Computed values

Q: What does hybrid DFT (HSE06) give for Ni2ScAsO6 (R3)?
A: The theoretical E_g is 4.64 eV.

Task: estimate the hybrid DFT (HSE06) result for monoclinic As2 K3 Nd1 S8 (C2/c, #15) (remark: 4f levels left out).
Answer: theoretical E_g 2.75 eV